When orthorhombic Mg2OS (space group Pmmn, #59) is calculated with HSE06, the lattice contribution to the thermal conductivity at room temperature, maximum over all directions (Boltzmann transport, HSE06) is 11.13 W m⁻¹ K⁻¹.
We ran HSE06 on ZnTeO4 (space group P2/c) and found that its lattice contribution to the thermal conductivity at room temperature, maximum over all directions (Boltzmann transport, HSE06) is 6.02 W m⁻¹ K⁻¹.
We ran HSE06 on monoclinic Hf2Lu2O7 (space group C2/m, #12) and found that its lattice contribution to the thermal conductivity at room temperature, maximum over all directions (Boltzmann transport, HSE06) is 5.75 W m⁻¹ K⁻¹.
We ran HSE06 on CaLu2O4 (space group Pnma) and found that its lattice contribution to the thermal conductivity at room temperature, maximum over all directions (Boltzmann transport, HSE06) is 4.44 W m⁻¹ K⁻¹.
When hexagonal Al2SrO4 (space group P63, #173) (temperature: 300) is calculated with HSE06, the lattice contribution to the thermal conductivity at room temperature, maximum over all directions (Boltzmann transport, HSE06) is 2.10 W m⁻¹ K⁻¹, the mean phonon thermal conductivity κph at room temperature for isotopically pure material (Boltzmann transport, HSE06) is 1.70 W m⁻¹ K⁻¹, the four-phonon scattering fraction for heat-carrying phonons at room temperature (BTE, HSE06) is 12.4 %, the mean free path above which phonons carry half of the heat at room temperature (Boltzmann transport, HSE06) is 2.9 nm, the 300 K lattice thermal conductivity (LTC) along a from the Peierls–Boltzmann equation using HSE06 is 1.47 W m⁻¹ K⁻¹ and the b-axis lattice thermal conductivity at room temperature (HSE06, phonon BTE) is 1.47 W m⁻¹ K⁻¹.
When monoclinic UFeSr2O6 (space group P21/c, #14) (temperature: 300) is calculated with HSE06 (remark: without scattering by spins, k-mesh untested), the lattice contribution to the thermal conductivity at room temperature, maximum over all directions (Boltzmann transport, HSE06) is 3.34 W m⁻¹ K⁻¹, the mean phonon thermal conductivity κph at room temperature for isotopically pure material (Boltzmann transport, HSE06) is 3.15 W m⁻¹ K⁻¹, the 300 K lattice thermal conductivity (LTC) along a from the Peierls–Boltzmann equation using HSE06 is 3.12 W m⁻¹ K⁻¹, the b-axis lattice thermal conductivity at room temperature (HSE06, phonon BTE) is 3.00 W m⁻¹ K⁻¹ and the lattice part of the thermal conductivity parallel to c at room temperature (Boltzmann transport theory, HSE06 hybrid DFT) is 3.19 W m⁻¹ K⁻¹.
When trigonal Cu2SrGeS4 (space group P3221, #154) is calculated with HSE06, the lattice contribution to the thermal conductivity at room temperature, maximum over all directions (Boltzmann transport, HSE06) is 1.38 W m⁻¹ K⁻¹.
We ran HSE06 on monoclinic MnCuO2 (temperature: 300) (remark: without scattering by spins) and found that its lattice contribution to the thermal conductivity at room temperature, maximum over all directions (Boltzmann transport, HSE06) is 32.51 W m⁻¹ K⁻¹, its mean phonon thermal conductivity κph at room temperature for isotopically pure material (Boltzmann transport, HSE06) is 24.81 W m⁻¹ K⁻¹, its 300 K lattice thermal conductivity (LTC) along a from the Peierls–Boltzmann equation using HSE06 is 9.71 W m⁻¹ K⁻¹, its b-axis lattice thermal conductivity at room temperature (HSE06, phonon BTE) is 32.51 W m⁻¹ K⁻¹ and its lattice part of the thermal conductivity parallel to c at room temperature (Boltzmann transport theory, HSE06 hybrid DFT) is 30.84 W m⁻¹ K⁻¹.
When CuAu-ordered InAlAs2 (space group P-4m2) is calculated with HSE06, the lattice contribution to the thermal conductivity at room temperature, maximum over all directions (Boltzmann transport, HSE06) is 28.59 W m⁻¹ K⁻¹.
When thortveitite-type Y2Si2O7 is calculated with HSE06, the lattice contribution to the thermal conductivity at room temperature, maximum over all directions (Boltzmann transport, HSE06) is 11.59 W m⁻¹ K⁻¹.
When orthorhombic TiLi4O4 (space group Cmcm, #63) (temperature: 300) is calculated with HSE06, the lattice contribution to the thermal conductivity at room temperature, maximum over all directions (Boltzmann transport, HSE06) is 10.75 W m⁻¹ K⁻¹, the mean phonon thermal conductivity κph at room temperature for isotopically pure material (Boltzmann transport, HSE06) is 8.97 W m⁻¹ K⁻¹, the four-phonon scattering fraction for heat-carrying phonons at room temperature (BTE, HSE06) is 8.8 %, the mean free path above which phonons carry half of the heat at room temperature (Boltzmann transport, HSE06) is 24.6 nm, the 300 K lattice thermal conductivity (LTC) along a from the Peierls–Boltzmann equation using HSE06 is 8.38 W m⁻¹ K⁻¹ and the b-axis lattice thermal conductivity at room temperature (HSE06, phonon BTE) is 7.53 W m⁻¹ K⁻¹.
When rock-salt MgS (space group Fm-3m) (temperature: 300) is calculated with HSE06, the lattice contribution to the thermal conductivity at room temperature, maximum over all directions (Boltzmann transport, HSE06) is 15.71 W m⁻¹ K⁻¹, the mean phonon thermal conductivity κph at room temperature for isotopically pure material (Boltzmann transport, HSE06) is 16.42 W m⁻¹ K⁻¹, the four-phonon scattering fraction for heat-carrying phonons at room temperature (BTE, HSE06) is 20.9 %, the mean free path above which phonons carry half of the heat at room temperature (Boltzmann transport, HSE06) is 17.0 nm, the 300 K lattice thermal conductivity (LTC) along a from the Peierls–Boltzmann equation using HSE06 is 15.71 W m⁻¹ K⁻¹ and the b-axis lattice thermal conductivity at room temperature (HSE06, phonon BTE) is 15.71 W m⁻¹ K⁻¹.
When BaLa2ZnO5 (space group I4/mcm) (temperature: 300) is calculated with HSE06, the lattice contribution to the thermal conductivity at room temperature, maximum over all directions (Boltzmann transport, HSE06) is 2.28 W m⁻¹ K⁻¹, the mean phonon thermal conductivity κph at room temperature for isotopically pure material (Boltzmann transport, HSE06) is 2.11 W m⁻¹ K⁻¹, the four-phonon scattering fraction for heat-carrying phonons at room temperature (BTE, HSE06) is 13.2 %, the mean free path above which phonons carry half of the heat at room temperature (Boltzmann transport, HSE06) is 11.2 nm, the 300 K lattice thermal conductivity (LTC) along a from the Peierls–Boltzmann equation using HSE06 is 2.02 W m⁻¹ K⁻¹ and the b-axis lattice thermal conductivity at room temperature (HSE06, phonon BTE) is 2.02 W m⁻¹ K⁻¹.
We ran HSE06 on CuGaTeS (space group Cc) (temperature: 300) and found that its lattice contribution to the thermal conductivity at room temperature, maximum over all directions (Boltzmann transport, HSE06) is 8.09 W m⁻¹ K⁻¹, its mean phonon thermal conductivity κph at room temperature for isotopically pure material (Boltzmann transport, HSE06) is 7.03 W m⁻¹ K⁻¹, its four-phonon scattering fraction for heat-carrying phonons at room temperature (BTE, HSE06) is 11.9 %, its mean free path above which phonons carry half of the heat at room temperature (Boltzmann transport, HSE06) is 158.8 nm, its 300 K lattice thermal conductivity (LTC) along a from the Peierls–Boltzmann equation using HSE06 is 6.85 W m⁻¹ K⁻¹ and its b-axis lattice thermal conductivity at room temperature (HSE06, phonon BTE) is 5.93 W m⁻¹ K⁻¹.
When LiMnVO4 (space group P4122) (temperature: 300, grain: 50) is calculated with HSE06 (remark: without scattering by spins), the lattice contribution to the thermal conductivity at room temperature, maximum over all directions (Boltzmann transport, HSE06) is 2.06 W m⁻¹ K⁻¹, the mean phonon thermal conductivity κph at room temperature for isotopically pure material (Boltzmann transport, HSE06) is 1.97 W m⁻¹ K⁻¹, the 300 K lattice thermal conductivity (LTC) along a from the Peierls–Boltzmann equation using HSE06 is 1.92 W m⁻¹ K⁻¹, the b-axis lattice thermal conductivity at room temperature (HSE06, phonon BTE) is 1.92 W m⁻¹ K⁻¹ and the lattice part of the thermal conductivity parallel to c at room temperature (Boltzmann transport theory, HSE06 hybrid DFT) is 2.06 W m⁻¹ K⁻¹.
We ran HSE06+D3 on tetragonal Ga4GeSb2Te (space group I-42m, #121) (temperature: 300) and found that its lattice contribution to the thermal conductivity at room temperature, maximum over all directions (Boltzmann transport, HSE06) is 16.44 W m⁻¹ K⁻¹, its mean phonon thermal conductivity κph at room temperature for isotopically pure material (Boltzmann transport, HSE06) is 16.26 W m⁻¹ K⁻¹, its four-phonon scattering fraction for heat-carrying phonons at room temperature (BTE, HSE06) is 11.9 %, its mean free path above which phonons carry half of the heat at room temperature (Boltzmann transport, HSE06) is 172.0 nm, its 300 K lattice thermal conductivity (LTC) along a from the Peierls–Boltzmann equation using HSE06 is 16.44 W m⁻¹ K⁻¹ and its b-axis lattice thermal conductivity at room temperature (HSE06, phonon BTE) is 16.44 W m⁻¹ K⁻¹.
We ran HSE06 on BaZn2O3 (space group Cmc21) (temperature: 300) and found that its lattice contribution to the thermal conductivity at room temperature, maximum over all directions (Boltzmann transport, HSE06) is 3.87 W m⁻¹ K⁻¹, its mean phonon thermal conductivity κph at room temperature for isotopically pure material (Boltzmann transport, HSE06) is 3.38 W m⁻¹ K⁻¹, its four-phonon scattering fraction for heat-carrying phonons at room temperature (BTE, HSE06) is 9.2 %, its mean free path above which phonons carry half of the heat at room temperature (Boltzmann transport, HSE06) is 41.1 nm, its 300 K lattice thermal conductivity (LTC) along a from the Peierls–Boltzmann equation using HSE06 is 2.73 W m⁻¹ K⁻¹ and its b-axis lattice thermal conductivity at room temperature (HSE06, phonon BTE) is 3.44 W m⁻¹ K⁻¹.
When trigonal Mg4Bi2O9 (space group P-3c1, #165) is calculated with HSE06, the lattice contribution to the thermal conductivity at room temperature, maximum over all directions (Boltzmann transport, HSE06) is 8.28 W m⁻¹ K⁻¹.
We ran HSE06 on wurtz-kesterite ZnAg2SiS4 (temperature: 300) and found that its lattice contribution to the thermal conductivity at room temperature, maximum over all directions (Boltzmann transport, HSE06) is 0.86 W m⁻¹ K⁻¹, its mean phonon thermal conductivity κph at room temperature for isotopically pure material (Boltzmann transport, HSE06) is 0.83 W m⁻¹ K⁻¹, its four-phonon scattering fraction for heat-carrying phonons at room temperature (BTE, HSE06) is 24.1 %, its mean free path above which phonons carry half of the heat at room temperature (Boltzmann transport, HSE06) is 46.3 nm, its 300 K lattice thermal conductivity (LTC) along a from the Peierls–Boltzmann equation using HSE06 is 0.85 W m⁻¹ K⁻¹ and its b-axis lattice thermal conductivity at room temperature (HSE06, phonon BTE) is 0.79 W m⁻¹ K⁻¹.
We ran HSE06 on stannite CuZn2InS4 (space group I-42m) (temperature: 300) and found that its lattice contribution to the thermal conductivity at room temperature, maximum over all directions (Boltzmann transport, HSE06) is 13.63 W m⁻¹ K⁻¹, its mean phonon thermal conductivity κph at room temperature for isotopically pure material (Boltzmann transport, HSE06) is 13.68 W m⁻¹ K⁻¹, its four-phonon scattering fraction for heat-carrying phonons at room temperature (BTE, HSE06) is 16.3 %, its mean free path above which phonons carry half of the heat at room temperature (Boltzmann transport, HSE06) is 260.3 nm, its 300 K lattice thermal conductivity (LTC) along a from the Peierls–Boltzmann equation using HSE06 is 13.46 W m⁻¹ K⁻¹ and its b-axis lattice thermal conductivity at room temperature (HSE06, phonon BTE) is 13.46 W m⁻¹ K⁻¹.
When MgZn7O8 (space group P3m1) is calculated with HSE06, the lattice contribution to the thermal conductivity at room temperature, maximum over all directions (Boltzmann transport, HSE06) is 37.05 W m⁻¹ K⁻¹.
When stannite-type GaZn2CuSe4 is calculated with HSE06, the lattice contribution to the thermal conductivity at room temperature, maximum over all directions (Boltzmann transport, HSE06) is 9.26 W m⁻¹ K⁻¹.
We ran HSE06 on Sr2SeS (space group R-3m) (temperature: 300) and found that its lattice contribution to the thermal conductivity at room temperature, maximum over all directions (Boltzmann transport, HSE06) is 6.39 W m⁻¹ K⁻¹, its mean phonon thermal conductivity κph at room temperature for isotopically pure material (Boltzmann transport, HSE06) is 6.37 W m⁻¹ K⁻¹, its four-phonon scattering fraction for heat-carrying phonons at room temperature (BTE, HSE06) is 10.1 %, its mean free path above which phonons carry half of the heat at room temperature (Boltzmann transport, HSE06) is 29.5 nm, its 300 K lattice thermal conductivity (LTC) along a from the Peierls–Boltzmann equation using HSE06 is 6.21 W m⁻¹ K⁻¹ and its b-axis lattice thermal conductivity at room temperature (HSE06, phonon BTE) is 6.21 W m⁻¹ K⁻¹.
We ran HSE06 on Sr3Ga3TaSi2O14 (space group P321) (temperature: 300) and found that its lattice contribution to the thermal conductivity at room temperature, maximum over all directions (Boltzmann transport, HSE06) is 2.01 W m⁻¹ K⁻¹, its mean phonon thermal conductivity κph at room temperature for isotopically pure material (Boltzmann transport, HSE06) is 1.50 W m⁻¹ K⁻¹, its four-phonon scattering fraction for heat-carrying phonons at room temperature (BTE, HSE06) is 20.3 %, its mean free path above which phonons carry half of the heat at room temperature (Boltzmann transport, HSE06) is 7.7 nm, its 300 K lattice thermal conductivity (LTC) along a from the Peierls–Boltzmann equation using HSE06 is 1.23 W m⁻¹ K⁻¹ and its b-axis lattice thermal conductivity at room temperature (HSE06, phonon BTE) is 1.23 W m⁻¹ K⁻¹.